Computed values

formula; case; method; remark; ⁷⁵As isotropic hyperfine coupling constant a_iso [MHz]; ⁷⁵As anisotropic hyperfine constant b (A∥ = a + 2b) [MHz]
gallium arsenide; platinum incorporated on the gallium sublattice, charge -2, spin 1/2, about Cs symmetry, nucleus: As with 3 Ga at 2.40 to 2.43 Å and 1 Pt at 2.41 Å, 2.41 Å from the atom with the most spin, mean of 2 alike; r²SCAN on HSE06 geometries; "the isotropic part lacks core polarization; in a test radical the isotropic part was over 25% off the all-electron value"; 46.4; 11.6